r²SCAN+rVV10 predicts that LiScGeSe3 (P2_1/m) has an electron effective mass of 0.90 electron masses.
r2SCAN meta-GGA gives Cu2Ga3Al (P-4m2) an interband ε2 (3 eV) of 17 and an interband ε2 (5 eV) of 5.6.
r²SCAN+rVV10 predicts that Ca4PtBiO (I4mm) has a states at Fermi level with spin-orbit coupling of 0.36 per eV per atom.
r2SCAN meta-GGA predicts that Hf2Cr3Ir (P6_3/mmc) has a colour CIELAB (L*) of 80, a colour CIELAB (a*) of 0.00, a colour CIELAB (b*) of 0.00 and a colour CIELAB (C*) of 1.
r²SCAN+SOC gives K2CrO3(SO4) (P2_1/c) a valence spin splitting of 0.00 meV, a valence spin splitting coefficient α of 0.00 eV Å, a conduction spin splitting of 0.00 meV and a conduction spin splitting coefficient α of 0.00 eV Å.
r2SCAN meta-GGA predicts that hexagonal La2O2S (P-3m1) has an electrons per atom (filled shells, S 3p) of 4.7 and a band centre from the valence band top (filled shells, S 3p) of -0.91 eV.
r2SCAN meta-GGA gives Mg2B (P-3m1) a formation energy of -0.1 eV per atom.
r2SCAN meta-GGA predicts that Sc2InIO8 (Cmmm) has an electrons per atom (filled shells, I 5p) of 1.4, a band centre from the valence band top (filled shells, I 5p) of -6.56 eV, an electrons per atom (filled shells, O 2p) of 5.0 and a band centre from the valence band top (filled shells, O 2p) of -2.38 eV.
r2SCAN meta-GGA predicts that C15 NbCo2 has a magnetic moment of 1.1 μB per atom.
r2SCAN meta-GGA gives Ag3Au2Zn2 (Immm) a volume of 17 Å³ per atom.
r2SCAN meta-GGA predicts that Ti2Ir (I4/mmm) has a mean Bader basin volume (Ti) of 11.3 Å³ and a mean Bader basin volume (Ir) of 22.4 Å³.
r2SCAN meta-GGA predicts that SrZn2GeSi (I4mm) (remark: metallic, and in good metals electrons carry most of the heat) has a bulk over shear modulus of 1.67, a longitudinal sound speed of 4.73 km/s, a transverse sound speed of 2.73 km/s, a mean sound speed of 3.03 km/s, a Debye temperature of 335 K and a minimum lattice thermal conductivity of 0.78 W/(m K).
r2SCAN meta-GGA predicts that BaSbS2F (P4/nmm) has a density of 4.73 g/cm³.
r²SCAN+rVV10 predicts that Li3Sr2PaSe6 (C2/m) has a mean Bader basin volume (Li) of 4.2 Å³, a mean Bader basin volume (Sr) of 19.0 Å³, a mean Bader basin volume (Pa) of 19.8 Å³ and a mean Bader basin volume (Se) of 39.0 Å³.
r²SCAN+U predicts that LiTi2O4 (P2/m) has an electrons per atom (filled shells, Ti 3d) of 2.0, a band centre from the Fermi level (filled shells, Ti 3d) of -5.31 eV, an electrons per atom (filled shells, O 2p) of 5.0 and a band centre from the Fermi level (filled shells, O 2p) of -5.60 eV.
r2SCAN meta-GGA predicts that Mg2Zn (P6222) has an electrons per atom (filled shells, Zn 3d) of 10 and a band centre from the Fermi level (filled shells, Zn 3d) of -7.75 eV.